Relaxed structures from a DFT study of Na on Zn's site at the Zn core of the 30° Shockley partial in ZnSe (F-43m)

They can include metastable forms and reference structures, such as a clean host or a free molecule. Learned potentials proposed many of the starting structures, and made any amorphous part.

The defect in the perfect supercell (NaSe288Zn287, net moment 0.4 μB), relaxed in r2SCAN:
576
Lattice="20.8208 -19.63 0 20.8208 19.63 0 0 0 16.0279" pbc="T T T"
Se 20.821 -17.177 0
Zn 23.134 -16.361 0.001
Se 16.193 -13.899 0.001
Se 23.129 -13.909 0.001
Zn 18.507 -13.086 0.001
Zn 25.442 -13.091 0.001
Se 11.567 -10.63 0
Se 18.504 -10.632 0.001
Se 25.433 -10.64 0.003
Zn 13.88 -9.814 0
Zn 20.818 -9.817 0.001
Se 13.88 -7.36 0
Se 20.813 -7.363 0.001
Se 27.703 -7.367 0.023
Zn 9.256 -6.542 -0.001
Zn 16.193 -6.543 0
Zn 23.127 -6.546 0.001
Se 9.256 -4.089 0
Se 16.195 -4.09 0
Se 23.134 -4.091 0
Se 30.077 -4.093 0.004
Zn 4.628 -3.272 0
Zn 11.569 -3.271 0
Zn 18.509 -3.274 0
Zn 32.385 -3.222 0.001
Se 4.629 -0.819 0
Se 11.569 -0.818 0
Se 18.51 -0.822 -0.001
Se 25.45 -0.82 -0.001
Se 32.374 -0.763 0.021
Se 39.334 -0.816 -0.001
Zn 0.002 -0.002 0.001
Zn 6.941 -0.002 0
Zn 13.882 0 0
Zn 20.823 -0.001 -0.001
Se 6.941 2.45 0.001
Se 13.881 2.452 0
Se 20.822 2.452 -0.001
Se 27.762 2.453 -0.001
Se 34.702 2.468 0.001
Zn 9.255 3.27 0.002
Zn 16.196 3.268 -0.001
Zn 23.135 3.271 -0.001
Zn 30.072 3.278 0
Zn 37.016 3.277 0.001
Se 9.253 5.719 0.001
Se 16.196 5.717 -0.001
Se 23.135 5.725 -0.001
Se 30.073 5.733 0
Zn 18.504 6.547 0
Zn 25.447 6.543 -0.001
Zn 32.387 6.546 0
Zn 11.566 6.551 0
Se 18.506 8.999 -0.001
Se 25.449 8.997 -0.001
Zn 13.901 9.798 0.037
Zn 20.816 9.817 0
Zn 27.76 9.817 -0.001
Se 27.765 12.27 -0.001
Zn 16.218 13.071 0.036
Se 23.138 15.541 -0.001
Zn 18.501 16.355 -0.001
Se 13.988 12.194 0.17
Zn 19.662 -16.362 2.003
Se 19.66 -13.907 2.004
Se 26.605 -13.904 2.004
Zn 15.037 -13.085 2.005
Zn 21.974 -13.09 2.005
Se 15.035 -10.631 2.004
Se 21.97 -10.637 2.006
Se 28.918 -10.63 2.001
Zn 10.41 -9.813 2.003
Zn 17.349 -9.816 2.004
Zn 24.284 -9.819 2.006
Zn 31.237 -9.805 1.992
Se 10.412 -7.36 2.002
Se 17.347 -7.362 2.004
Se 24.264 -7.365 2.012
Se 31.229 -7.354 2
Zn 33.564 -6.56 2.026
Zn 12.724 -6.542 2.003
Zn 19.661 -6.545 2.004
Zn 26.573 -6.544 2.02
Se 5.787 -4.088 2.003
Se 12.725 -4.089 2.003
Se 19.664 -4.092 2.003
Se 26.599 -4.088 2.007
Se 33.537 -4.091 1.999
Zn 8.099 -3.271 2.003
Zn 15.039 -3.272 2.003
Zn 21.979 -3.274 2.003
Zn 28.92 -3.276 1.996
Zn 35.85 -3.283 1.99
Se 1.161 -0.817 2.005
Se 8.099 -0.818 2.004
Se 15.039 -0.819 2.003
Se 21.979 -0.82 2.002
Se 28.914 -0.816 2.007
Se 35.855 -0.821 1.999
Zn 3.473 0.001 2.004
Zn 10.412 -0.001 2.004
Zn 17.353 -0.004 2.002
Zn 24.293 -0.002 2.001
Zn 31.219 0.026 2.019
Zn 38.167 -0.005 2
Se 17.353 2.448 2.002
Se 3.472 2.454 2.004
Se 10.411 2.451 2.005
Se 24.292 2.452 2.002
Se 31.225 2.478 2.011
Se 38.17 2.452 2.003
Zn 5.785 3.273 2.003
Zn 12.724 3.27 2.004
Zn 19.665 3.271 2.002
Zn 26.605 3.27 2.002
Zn 33.544 3.277 2.005
Se 12.724 5.72 2.004
Se 19.666 5.724 2.002
Se 26.605 5.725 2.002
Se 33.543 5.732 2.005
Zn 8.099 6.548 2.001
Zn 15.047 6.515 2.017
Zn 21.977 6.544 2.002
Zn 28.916 6.547 2.003
Se 15.059 8.953 2.033
Se 21.98 8.997 2.001
Se 28.918 9.001 2.002
Zn 17.354 9.813 2.011
Zn 24.291 9.816 2.002
Se 17.402 12.264 2.033
Se 24.298 12.269 2.001
Zn 19.696 13.088 2.016
Zn 26.608 13.089 2.002
Se 19.671 15.542 2.003
Zn 21.98 16.359 2.003
Se 20.82 -17.178 4.007
Zn 23.134 -16.36 4.007
Se 16.191 -13.906 4.007
Se 23.134 -13.906 4.007
Zn 18.505 -13.09 4.008
Zn 25.448 -13.086 4.007
Se 11.565 -10.63 4.007
Se 18.503 -10.635 4.008
Se 25.446 -10.633 4.007
Zn 13.879 -9.815 4.007
Zn 20.817 -9.818 4.009
Zn 27.763 -9.814 4.004
Se 13.878 -7.361 4.007
Se 20.809 -7.364 4.01
Se 27.754 -7.36 4.008
Zn 9.257 -6.541 4.006
Zn 16.191 -6.544 4.006
Zn 23.12 -6.544 4.014
Zn 30.074 -6.546 3.999
Se 9.257 -4.088 4.006
Se 16.194 -4.091 4.006
Se 23.13 -4.09 4.009
Se 30.071 -4.088 4.006
Se 37.012 -4.092 4.002
Zn 4.63 -3.269 4.007
Zn 11.569 -3.271 4.007
Zn 18.508 -3.276 4.006
Zn 25.446 -3.271 4.008
Zn 32.388 -3.273 3.998
Se 4.63 -0.816 4.007
Se 11.569 -0.818 4.008
Se 18.509 -0.823 4.005
Se 25.444 -0.816 4.008
Se 32.383 -0.814 4.007
Se 39.327 -0.82 4.005
Zn 6.942 0.003 4.007
Zn 13.882 -0.001 4.007
Zn 20.822 -0.002 4.005
Zn 27.758 -0.001 4.007
Zn 34.7 -0.005 4.003
Se 6.943 2.456 4.007
Se 13.882 2.45 4.008
Se 20.823 2.451 4.005
Se 27.758 2.456 4.008
Se 34.699 2.453 4.006
Zn 9.256 3.276 4.007
Zn 16.2 3.256 4.011
Zn 23.135 3.27 4.005
Zn 30.067 3.283 4.013
Zn 37.013 3.268 4.006
Se 9.256 5.729 4.006
Se 16.206 5.704 4.018
Se 23.136 5.724 4.004
Se 30.07 5.736 4.009
Zn 11.571 6.55 4.005
Zn 18.513 6.538 4.01
Zn 25.448 6.543 4.005
Zn 32.386 6.546 4.008
Se 11.569 9.001 4.004
Se 18.52 8.989 4.011
Se 25.451 8.997 4.004
Zn 13.888 9.813 4.009
Zn 20.828 9.813 4.009
Zn 27.761 9.819 4.005
Se 13.889 12.263 4.041
Se 20.847 12.266 4.017
Se 27.767 12.272 4.004
Zn 16.199 13.081 4.007
Zn 23.152 13.089 4.01
Se 23.14 15.542 4.007
Zn 18.503 16.353 4.004
Zn 20.818 19.627 4.006
Zn 19.662 -16.361 6.01
Se 19.663 -13.907 6.01
Se 26.606 -13.903 6.011
Zn 15.035 -13.089 6.01
Zn 21.977 -13.089 6.01
Se 15.033 -10.634 6.01
Se 21.975 -10.635 6.011
Se 28.919 -10.63 6.011
Zn 10.409 -9.812 6.01
Zn 17.347 -9.817 6.011
Zn 24.29 -9.815 6.011
Se 10.412 -7.359 6.01
Se 17.342 -7.364 6.011
Se 24.285 -7.361 6.011
Se 31.223 -7.357 6.01
Zn 12.724 -6.542 6.01
Zn 19.654 -6.545 6.011
Zn 26.602 -6.544 6.011
Zn 33.538 -6.539 6.01
Se 5.789 -4.087 6.01
Se 12.725 -4.09 6.01
Se 19.662 -4.092 6.011
Se 26.601 -4.089 6.01
Se 33.538 -4.084 6.009
Zn 8.101 -3.268 6.01
Zn 15.038 -3.273 6.011
Zn 21.975 -3.272 6.011
Zn 28.918 -3.274 6.01
Zn 35.856 -3.279 6.009
Se 1.157 -0.819 6.01
Se 8.101 -0.815 6.01
Se 15.039 -0.821 6.011
Se 21.975 -0.818 6.011
Se 28.915 -0.817 6.01
Se 35.855 -0.821 6.009
Zn 3.47 0 6.01
Zn 10.413 0.003 6.01
Zn 17.355 -0.011 6.011
Zn 24.288 0.001 6.01
Zn 31.229 -0.001 6.009
Zn 38.168 -0.005 6.009
Se 17.359 2.439 6.011
Se 3.471 2.454 6.01
Se 10.413 2.456 6.011
Se 24.288 2.455 6.01
Se 31.227 2.457 6.009
Se 38.17 2.451 6.01
Zn 5.784 3.274 6.01
Zn 12.726 3.274 6.011
Zn 19.669 3.266 6.011
Zn 26.601 3.273 6.01
Zn 33.542 3.269 6.01
Se 12.726 5.727 6.011
Se 19.673 5.718 6.011
Se 26.602 5.727 6.01
Se 33.542 5.725 6.01
Zn 8.1 6.548 6.011
Zn 15.042 6.537 6.011
Zn 21.983 6.54 6.011
Zn 28.912 6.552 6.01
Se 15.046 8.987 6.011
Se 21.988 8.992 6.01
Se 28.916 9.004 6.01
Zn 10.416 9.819 6.01
Zn 17.357 9.812 6.01
Zn 24.298 9.814 6.01
Se 17.365 12.265 6.009
Se 24.31 12.268 6.01
Zn 19.673 13.085 6.01
Zn 26.616 13.09 6.01
Se 19.665 15.54 6.009
Zn 21.977 16.357 6.01
Se 20.82 -17.178 8.013
Zn 23.134 -16.359 8.014
Se 16.191 -13.906 8.013
Se 23.134 -13.906 8.014
Zn 18.505 -13.09 8.013
Zn 25.448 -13.086 8.014
Se 11.565 -10.63 8.013
Se 18.503 -10.635 8.013
Se 25.447 -10.633 8.014
Zn 13.879 -9.814 8.013
Zn 20.817 -9.818 8.012
Zn 27.763 -9.813 8.017
Se 13.878 -7.361 8.014
Se 20.809 -7.364 8.011
Se 27.754 -7.36 8.012
Zn 9.257 -6.541 8.014
Zn 16.191 -6.544 8.015
Zn 23.12 -6.544 8.007
Zn 30.075 -6.546 8.022
Se 9.257 -4.088 8.014
Se 16.194 -4.091 8.014
Se 23.131 -4.09 8.013
Se 30.071 -4.088 8.014
Se 37.013 -4.092 8.015
Zn 4.63 -3.269 8.013
Zn 11.569 -3.271 8.014
Zn 18.508 -3.276 8.016
Zn 25.446 -3.271 8.013
Zn 32.389 -3.274 8.021
Se 4.63 -0.816 8.012
Se 11.569 -0.818 8.013
Se 18.51 -0.823 8.017
Se 25.444 -0.816 8.012
Se 32.383 -0.814 8.011
Se 39.327 -0.82 8.014
Zn 6.943 0.003 8.013
Zn 13.882 -0.001 8.014
Zn 20.822 -0.002 8.016
Zn 27.758 -0.001 8.012
Zn 34.699 -0.005 8.015
Se 6.943 2.456 8.013
Se 13.882 2.451 8.014
Se 20.823 2.451 8.017
Se 27.758 2.456 8.012
Se 34.699 2.453 8.013
Zn 9.256 3.277 8.014
Zn 16.2 3.257 8.011
Zn 23.135 3.271 8.017
Zn 30.067 3.283 8.005
Zn 37.013 3.268 8.013
Se 9.256 5.729 8.015
Se 16.206 5.705 8.005
Se 23.136 5.724 8.017
Se 30.07 5.736 8.011
Zn 11.571 6.55 8.016
Zn 18.514 6.538 8.012
Zn 25.448 6.544 8.015
Zn 32.386 6.546 8.012
Se 11.569 9.001 8.017
Se 18.52 8.989 8.009
Se 25.451 8.997 8.016
Zn 13.887 9.812 8.013
Zn 20.829 9.813 8.012
Zn 27.761 9.819 8.015
Se 13.889 12.264 7.979
Se 20.847 12.266 8.003
Se 27.767 12.272 8.015
Zn 16.199 13.081 8.011
Zn 23.152 13.089 8.01
Se 23.14 15.542 8.012
Zn 18.504 16.353 8.015
Zn 20.818 19.627 8.013
Zn 19.662 -16.362 10.017
Se 19.661 -13.907 10.016
Se 26.605 -13.904 10.018
Zn 15.037 -13.085 10.015
Zn 21.974 -13.09 10.016
Se 15.035 -10.631 10.016
Se 21.97 -10.637 10.016
Se 28.919 -10.63 10.021
Zn 10.41 -9.813 10.017
Zn 17.349 -9.815 10.017
Zn 24.284 -9.819 10.015
Zn 31.237 -9.805 10.029
Se 10.412 -7.36 10.018
Se 17.347 -7.362 10.017
Se 24.265 -7.365 10.009
Se 31.229 -7.353 10.021
Zn 33.564 -6.559 9.993
Zn 12.725 -6.542 10.018
Zn 19.661 -6.545 10.018
Zn 26.573 -6.544 10.001
Se 5.787 -4.088 10.017
Se 12.725 -4.089 10.017
Se 19.665 -4.092 10.018
Se 26.6 -4.088 10.013
Se 33.536 -4.09 10.02
Zn 8.099 -3.271 10.017
Zn 15.038 -3.272 10.018
Zn 21.979 -3.274 10.019
Zn 28.921 -3.276 10.024
Zn 35.85 -3.283 10.027
Se 1.161 -0.816 10.015
Se 8.099 -0.818 10.016
Se 15.039 -0.819 10.018
Se 21.979 -0.82 10.019
Se 28.914 -0.816 10.013
Se 35.855 -0.82 10.019
Zn 3.473 0.001 10.016
Zn 10.412 0 10.017
Zn 17.353 -0.004 10.019
Zn 24.293 -0.002 10.02
Zn 31.219 0.027 9.998
Zn 38.167 -0.005 10.019
Se 17.354 2.448 10.02
Se 3.473 2.454 10.016
Se 10.411 2.451 10.016
Se 24.292 2.453 10.019
Se 31.224 2.479 10.008
Se 38.17 2.452 10.017
Zn 5.786 3.273 10.017
Zn 12.724 3.271 10.018
Zn 19.665 3.271 10.02
Zn 26.605 3.271 10.018
Zn 33.544 3.278 10.014
Se 12.724 5.721 10.018
Se 19.666 5.723 10.02
Se 26.605 5.725 10.018
Se 33.543 5.733 10.015
Zn 8.099 6.549 10.02
Zn 15.047 6.515 10.006
Zn 21.978 6.544 10.019
Zn 28.916 6.547 10.017
Se 15.059 8.954 9.989
Se 21.98 8.997 10.019
Se 28.918 9.001 10.018
Zn 17.355 9.813 10.01
Zn 24.292 9.816 10.018
Se 17.402 12.264 9.985
Se 24.299 12.269 10.018
Zn 19.697 13.088 10.004
Zn 26.608 13.089 10.018
Se 19.671 15.543 10.016
Zn 21.98 16.36 10.016
Se 13.985 12.197 11.852
Se 20.822 -17.177 12.019
Zn 23.134 -16.361 12.019
Se 16.193 -13.898 12.019
Se 23.129 -13.908 12.02
Zn 18.508 -13.086 12.02
Zn 25.443 -13.091 12.02
Se 11.567 -10.63 12.021
Se 18.504 -10.632 12.02
Se 25.433 -10.64 12.019
Zn 13.88 -9.814 12.02
Zn 20.818 -9.817 12.02
Zn 27.75 -9.818 12.023
Se 13.88 -7.36 12.021
Se 20.813 -7.363 12.021
Se 27.703 -7.367 11.998
Zn 30.025 -6.563 12.025
Zn 9.256 -6.542 12.021
Zn 16.193 -6.543 12.021
Zn 23.127 -6.546 12.021
Se 9.256 -4.089 12.021
Se 16.195 -4.09 12.021
Se 23.135 -4.091 12.021
Se 30.078 -4.093 12.016
Se 37.017 -4.092 12.025
Zn 4.628 -3.272 12.02
Zn 11.569 -3.271 12.021
Zn 18.509 -3.274 12.022
Zn 25.452 -3.277 12.023
Zn 32.386 -3.22 12.021
Se 4.629 -0.819 12.02
Se 11.569 -0.818 12.021
Se 18.51 -0.822 12.022
Se 25.45 -0.82 12.021
Se 32.373 -0.761 11.996
Se 39.334 -0.816 12.019
Zn 0.002 -0.002 12.018
Zn 6.942 -0.001 12.02
Zn 13.882 0 12.021
Zn 20.823 -0.001 12.022
Zn 27.766 -0.004 12.022
Zn 34.7 0.01 12.021
Se 6.941 2.451 12.02
Se 13.882 2.452 12.021
Se 20.823 2.452 12.022
Se 27.762 2.453 12.021
Se 34.702 2.469 12.018
Zn 9.255 3.27 12.02
Zn 16.196 3.268 12.023
Zn 23.135 3.271 12.022
Zn 30.072 3.278 12.02
Zn 37.017 3.277 12.019
Se 9.253 5.72 12.021
Se 16.196 5.718 12.023
Se 23.135 5.725 12.022
Se 30.073 5.733 12.02
Zn 18.505 6.547 12.021
Zn 25.447 6.543 12.021
Zn 32.387 6.546 12.02
Zn 11.566 6.552 12.021
Se 11.568 8.997 12.028
Se 18.506 8.999 12.022
Se 25.449 8.997 12.021
Zn 13.9 9.8 11.985
Zn 20.817 9.817 12.021
Zn 27.76 9.817 12.021
Se 20.83 12.27 12.021
Se 27.765 12.27 12.021
Zn 16.217 13.07 11.98
Zn 23.139 13.087 12.022
Se 23.138 15.541 12.02
Zn 18.5 16.355 12.02
Zn 19.674 -16.349 14.024
Se 19.665 -13.897 14.024
Se 26.586 -13.925 14.025
Zn 15.037 -13.085 14.024
Zn 21.979 -13.086 14.024
Se 28.874 -10.679 14.025
Se 15.036 -10.63 14.024
Se 21.972 -10.633 14.025
Zn 10.41 -9.813 14.024
Zn 17.35 -9.815 14.024
Zn 24.286 -9.817 14.025
Zn 31.178 -9.829 14.025
Se 10.412 -7.36 14.024
Se 17.347 -7.361 14.024
Se 24.276 -7.364 14.025
Se 31.025 -7.434 14.024
Zn 26.595 -6.551 14.025
Zn 12.725 -6.542 14.024
Zn 19.661 -6.545 14.025
Na 33.539 -6.53 14.028
Se 5.787 -4.089 14.024
Se 12.725 -4.089 14.024
Se 19.665 -4.092 14.025
Se 26.608 -4.093 14.024
Se 33.546 -3.855 14.023
Zn 8.098 -3.271 14.024
Zn 15.039 -3.272 14.025
Zn 21.98 -3.274 14.025
Zn 28.932 -3.283 14.023
Zn 35.86 -3.217 14.023
Se 1.157 -0.821 14.024
Se 8.099 -0.818 14.024
Se 15.039 -0.819 14.024
Se 21.98 -0.82 14.025
Se 28.922 -0.821 14.024
Se 35.887 -0.76 14.023
Zn 3.469 -0.006 14.024
Zn 10.412 0.001 14.024
Zn 17.353 -0.004 14.025
Zn 24.295 -0.003 14.024
Zn 31.233 0.01 14.023
Zn 38.195 0.027 14.023
Se 3.464 2.446 14.024
Se 17.354 2.448 14.025
Se 10.412 2.452 14.024
Se 24.293 2.452 14.024
Se 31.229 2.469 14.024
Se 38.182 2.477 14.024
Zn 5.777 3.257 14.024
Zn 12.724 3.275 14.025
Zn 19.665 3.273 14.025
Zn 26.606 3.27 14.024
Zn 33.545 3.277 14.024
Se 12.724 5.725 14.025
Se 19.664 5.726 14.025
Se 26.605 5.725 14.024
Se 33.544 5.733 14.024
Zn 8.078 6.514 14.025
Zn 15.037 6.55 14.025
Zn 21.976 6.545 14.025
Zn 28.916 6.547 14.024
Se 15.031 8.994 14.024
Se 21.977 8.998 14.024
Se 28.918 9.001 14.024
Zn 17.337 9.825 14.025
Zn 24.289 9.815 14.024
Se 17.353 12.276 14.023
Se 24.298 12.269 14.024
Zn 19.659 13.084 14.024
Zn 26.608 13.088 14.024
Se 19.666 15.54 14.023
Zn 21.975 16.355 14.023
Zn 27.75 -9.818 16.026
Zn 30.024 -6.564 16.025
Se 37.017 -4.091 16.02
Zn 25.452 -3.277 16.026
Zn 27.766 -0.004 16.025
Zn 34.7 0.009 16.025
Se 11.569 8.996 16.021
Se 20.83 12.27 16.026
Zn 23.139 13.087 16.026
